Simulation summary

[LDA+SOC] AuSn₂ (R-3m), [11-20]–[0001] shear strain: +2.25%: density of states within about 0.2 eV of the Fermi level = 0.501 states/eV per atom, mean Fermi velocity = 8.981 10⁵ m/s
[PET-OMat-S (machine-learned potential)] Na2YKI5Br (P1): volume = 43.0 Å³ per atom
[HSE06] ordered Mg₀.₅Zn₀.₅S (R3m), -4.5% (0001) biaxial strain: theoretical band gap = 3.71 eV
[r2SCAN+SOC] SrPbC₄N₄S₄ (C2), cell parameters taken from BaPbC₄N₄S₄: theoretical band gap = 2.75 eV
[PBEsol] VGa (Cmcm): volume = 13.7 Å³ per atom
[r2SCAN] Ti2N2O (I4/mmm): elastic constant C33 = 262.0 GPa, elastic constant C44 = 30.97 GPa, Poisson's ratio (Hill average) = 0.382
[TM] ScGa5N6 (P3m1): hole mass (harmonic mean over directions) = 0.531 m_e
[PBEsol] ZrPd₃ (I4/mmm): lowest optical phonon at the zone centre (negative if imaginary) = 141.1 cm⁻¹, resistivity from phonons at 300 K (in the basal plane) = 10.35 μΩ cm, resistivity from phonons at 300 K (along c) = 9.221 μΩ cm, electron-phonon coupling constant λ = 0.152, electrons' mean free path at 300 K = 18.08 nm
[HISS] Zr₃BC₃ (P4/mmm): density of states within about 0.2 eV of the Fermi level = 0.150 states/eV per atom, shear modulus (Hill average) = 155.3 GPa, Young's modulus (Hill average) = 378.3 GPa, elastic constant C11 = 438.9 GPa, elastic constant C12 = 134.9 GPa, elastic constant C13 = 77.06 GPa
[LDA] SiSH₂ (Cm): theoretical smallest direct gap = 2.195 eV
[PBEsol] Ga₂GeSe (I-42d), at 4 GPa: lowest optical phonon at the zone centre (negative if imaginary) = 53.94 cm⁻¹
[r2SCAN] BaCu₂HfS₄ (I222): static dielectric constant = 13.0
[PET-OMAD-S (machine-learned potential)] PbCd₃Se₄ (Cm): shear modulus (Hill average) = 10.66 GPa, Young's modulus (Hill average) = 28.86 GPa, Poisson's ratio (Hill average) = 0.354, longitudinal speed of sound in a polycrystal = 2.741 km/s, transverse speed of sound in a polycrystal = 1.302 km/s, elastic Debye temperature = 142.9 K
[r2SCAN] Hf₄Pd (I4/mmm), cell parameters taken from Ti₄Pd: density of states within about 0.2 eV of the Fermi level = 0.745 states/eV per atom
[vdW-DF] δ-Sb₂Te: volume = 37.1 Å³ per atom
[revTPSS] Ba₂OsH₆ (Fm-3m): formation energy = -0.51 eV per atom